gas-phase dissociative electron attachment e⁻ + AlHMe2 → AlMe2⁻ + H; B2GP-PLYP-D3(BJ)//ωB97X-D3(BJ) (remark: not checked against measurements); minimum energy thermochemically required for the reaction at 0 K 2.73 eV
gas-phase dissociative ionization e⁻ + IrH(chd) → Ir(chd)⁺ + H + 2 e⁻, chd: 1,3-cyclohexadiene; ωB97M-V//ωB97X-D3(BJ) (remark: not checked against measurements); minimum energy thermochemically required for the reaction at 0 K 9.79 eV
gas-phase dissociative electron attachment e⁻ + Ta(O)Me → TaO + CH3⁻; CCSD(T)//ωB97X-D3(BJ) (remark: not checked against measurements); minimum energy thermochemically required for the reaction at 0 K 2.43 eV
gas-phase ion-pair dissociation e⁻ + OCH2CF3 → CF3CHO⁺ + H⁻ + e⁻, parent molecule: 2,2,2-trifluoroethoxyl radical; r2SCAN-D4//ωB97X-D3(BJ) (remark: not checked against measurements); minimum energy thermochemically required for the reaction at 0 K 11.22 eV
dissociative electron attachment to gas-phase Si(CF3)F2 forming CF3⁻ and SiF2; B2GP-PLYP-D3(BJ)//ωB97X-D3(BJ) (remark: not checked against measurements); minimum energy thermochemically required for the reaction at 0 K -0.25 eV
the gas-phase dissociative ionization e⁻ + ZnMe(OH) → ZnMe⁺ + OH + 2 e⁻; B2GP-PLYP-D3(BJ)//ωB97X-D3(BJ) (remark: not checked against measurements); minimum energy thermochemically required for the reaction at 0 K 11.59 eV
electron-impact polar dissociation of SrCl gas to Cl⁻ + Sr⁺; PBE0-D3(BJ)//ωB97X-D3(BJ) (remark: not checked against measurements); minimum energy thermochemically required for the reaction at 0 K 6.45 eV
the gas-phase ion-pair formation e⁻ + RhCp(CO)(PH3) → RhCp(CO)⁻ + PH3⁺ + e⁻; r2SCAN-D4//ωB97X-D3(BJ) (remark: not checked against measurements); minimum energy thermochemically required for the reaction at 0 K 10.17 eV
gas-phase dissociative ionization e⁻ + IrMeCl → IrMe⁺ + Cl + 2 e⁻; ωB97M-V//ωB97X-D3(BJ) (remark: not checked against measurements; a ground state's spin is unsure); minimum energy thermochemically required for the reaction at 0 K 11.65 eV
the gas-phase dissociative ionization e⁻ + SnH2(SiH3) → SnH2⁺ (as loosely held pieces) + SiH3 + 2 e⁻; r2SCAN-D4//ωB97X-D3(BJ) (remark: not checked against measurements); minimum energy thermochemically required for the reaction at 0 K 9.59 eV
the gas-phase dissociative electron attachment e⁻ + nBu → nPr + CH2⁻, parent molecule: butyl radical; B2GP-PLYP-D3(BJ)//ωB97X-D3(BJ) (remark: not checked against measurements); minimum energy thermochemically required for the reaction at 0 K 3.56 eV
gas-phase dissociative electron attachment e⁻ + PdCp → Pd⁻ + Cp; B2GP-PLYP-D3(BJ)//ωB97X-D3(BJ) (remark: not checked against measurements; a structure keeps a stray imaginary mode); minimum energy thermochemically required for the reaction at 0 K 1.44 eV
electron-induced loss of a singly charged chlorine cation from gas-phase AlCl3(C2H4) leaving neutral AlCl2(C2H4) and 2 free electrons; r2SCAN-D4//ωB97X-D3(BJ) (remark: not checked against measurements); minimum energy thermochemically required for the reaction at 0 K 17.28 eV
the gas-phase dissociative electron attachment e⁻ + SbH2Br → SbHBr + H⁻; B2GP-PLYP-D3(BJ)//ωB97X-D3(BJ) (remark: not checked against measurements); minimum energy thermochemically required for the reaction at 0 K 2.08 eV
the gas-phase dissociative electron attachment e⁻ + SnBr4 → SnBr3 + Br⁻; r2SCAN-D4//ωB97X-D3(BJ) (remark: not checked against measurements); minimum energy thermochemically required for the reaction at 0 K -0.44 eV
electron-induced loss of a singly charged oxygen cation from gas-phase MoO2ClI leaving neutral MoOClI and 2 free electrons; r2SCAN-D4//ωB97X-D3(BJ) (remark: not checked against measurements); minimum energy thermochemically required for the reaction at 0 K 20.05 eV
the gas-phase dissociative ionization e⁻ + NiO(OH) → NiO + OH⁺ + 2 e⁻; CCSD(T)//ωB97X-D3(BJ) (remark: not checked against measurements); minimum energy thermochemically required for the reaction at 0 K 16.22 eV
gas-phase dissociative electron attachment e⁻ + Si(OEt) → Si⁻ + OEt; r2SCAN-D4//ωB97X-D3(BJ) (remark: not checked against measurements; a structure keeps a stray imaginary mode); minimum energy thermochemically required for the reaction at 0 K 2.83 eV
the gas-phase dissociative electron attachment e⁻ + ZrCl4(PH3) → ZrCl4⁻ + PH3; B2GP-PLYP-D3(BJ)//ωB97X-D3(BJ) (remark: not checked against measurements); minimum energy thermochemically required for the reaction at 0 K -1.01 eV
the gas-phase ion-pair formation e⁻ + AsH(tBu) → As(tBu)⁺ (rearranged) + H⁻ + e⁻; ωB97M-V//ωB97X-D3(BJ) (remark: not checked against measurements); minimum energy thermochemically required for the reaction at 0 K 9.90 eV
the gas-phase dissociative ionization e⁻ + GaCl2(NHtBu) → GaCl2⁺ + NHtBu + 2 e⁻; B2GP-PLYP-D3(BJ)//ωB97X-D3(BJ) (remark: not checked against measurements); minimum energy thermochemically required for the reaction at 0 K 11.65 eV
gas-phase dissociative ionization e⁻ + Fe(CO)3(CNMe) → Fe(CO)2(CNMe)⁺ + CO + 2 e⁻, CNMe: methyl isocyanide; PBE0-D3(BJ)//ωB97X-D3(BJ) (remark: not checked against measurements; a ground state's spin is unsure); minimum energy thermochemically required for the reaction at 0 K 7.54 eV
the gas-phase ion-pair formation e⁻ + ZrMeF3 → ZrMeF2⁺ + F⁻ + e⁻; B2GP-PLYP-D3(BJ)//ωB97X-D3(BJ) (remark: not checked against measurements); minimum energy thermochemically required for the reaction at 0 K 10.79 eV
CrBr⁻ formation by electron attachment to gas-phase CrOBr with loss of a neutral oxygen atom; CCSD(T)//ωB97X-D3(BJ) (remark: not checked against measurements; some of this molecule's thresholds have a large triples correction; a ground state's spin is unsure); minimum energy thermochemically required for the reaction at 0 K 3.89 eV
the gas-phase ion-pair formation e⁻ + InEt(hmds) → In(hmds)⁻ + C2H5⁺ + e⁻, hmds: bis(trimethylsilyl)amido; PBE0-D3(BJ)//ωB97X-D3(BJ) (remark: not checked against measurements); minimum energy thermochemically required for the reaction at 0 K 8.29 eV
AsO(OH)⁻ formation by electron attachment to gas-phase AsO2(OH) with loss of a neutral oxygen atom; CCSD(T)//ωB97X-D3(BJ) (remark: not checked against measurements); minimum energy thermochemically required for the reaction at 0 K 2.10 eV
gas-phase dissociative electron attachment e⁻ + Si(CH2tBu)(OMe)3 → Si(CH2tBu)(OMe)2⁻ + OCH3; B2GP-PLYP-D3(BJ)//ωB97X-D3(BJ) (remark: not checked against measurements); minimum energy thermochemically required for the reaction at 0 K 4.09 eV
gas-phase dissociative electron attachment e⁻ + nPrOH → CH3CH2CHOH + H⁻, parent molecule: 1-propanol; ωB97M-V//ωB97X-D3(BJ) (remark: not checked against measurements); minimum energy thermochemically required for the reaction at 0 K 3.23 eV
process e⁻ + Sb(CF3) → Sb⁻ + CF3 (DEA, gas phase); B2GP-PLYP-D3(BJ)//ωB97X-D3(BJ) (remark: not checked against measurements); minimum energy thermochemically required for the reaction at 0 K 1.02 eV
dissociative attachment process e + TiHF3 → F⁻ + TiHF2 in the gas phase; CCSD(T)//ωB97X-D3(BJ) (remark: not checked against measurements); minimum energy thermochemically required for the reaction at 0 K 2.68 eV
gas-phase dissociative electron attachment e⁻ + RhMe(CO)3 → Rh(CO)3 + CH3⁻; ωB97M-V//ωB97X-D3(BJ) (remark: not checked against measurements); minimum energy thermochemically required for the reaction at 0 K 2.36 eV
dissociative (e,2e) reaction of gas-phase GaI yielding Ga⁺ and atomic I; ωB97M-V//ωB97X-D3(BJ) (remark: not checked against measurements); minimum energy thermochemically required for the reaction at 0 K 9.26 eV